Simulation summary

- 4H-silicon carbide, (B_Si–Sc_Si) defect complex, 4H polytype, Si(h) and Si(k) sites, q = -1, S = 1/2, symmetry ~Cs: DFT-HSE06 total spin population on the B atoms -0.01 electrons, total spin population on the C atoms 0.87 electrons, total spin population on the Sc atoms 0.11 electrons, total spin population on the Si atoms 0.03 electrons